Simulation summary

Within BEEF-vdW, a (010)-oriented surface of orthorhombic Cu2SiSeTe2 (#36) (7.0 Å film) is found to have a workfunction of 4.99 eV.
orthorhombic Co4NbTi2Ge4 (#71) was studied in SG4, where its mean density of states in a window of roughly ±0.4 eV centred on EF equals 0.759 states/eV per atom.
Within PBEsol, the Zr_U defect in L21 InNi2U (1 in 8) is found to have a mean density of states in a window of roughly ±0.4 eV centred on EF of 1.519 states/eV per atom.
Within PBEsol, the O_i⁰ defect in triclinic Sn3Pb4Te7 (#2) (28-atom cell, from the pure elements) is found to have a formation enthalpy of -0.36 eV.
A neutral Si vacancy in YCuSi (P4/nmm) (24-atom cell) was studied in LDA, where its mean density of states in a window of roughly ±0.4 eV centred on EF equals 0.484 states/eV per atom.
The Bi_In defect (site 3 of 3) in hexagonal In2Pt3 (#194) (1 in 16) was studied in r2SCAN, where its lattice parameter along the a axis equals 5.619 Å, its cell parameter along the c axis equals 13.94 Å, its average bond length at the dopant site (9 nearest neighbors) equals 2.844 Å and its volume change per atom equals 0.999 %.
The Na_Zr defect (site 1 of 3) in monoclinic NbZr5C5 (#12) (1 in 15) was studied in r2SCAN, where its mean density of states in a window of roughly ±0.4 eV centred on EF equals 0.294 states/eV per atom.
A (11-20)-oriented surface of trigonal GaYGe (#156) (10.3 Å film) was studied in WC (remark: doubtful: the cell's symmetry or starting geometry may have kept it from a lower structure), where its mean density of states in a window of roughly ±0.2 eV centred on EF equals 0.407 states/eV per atom.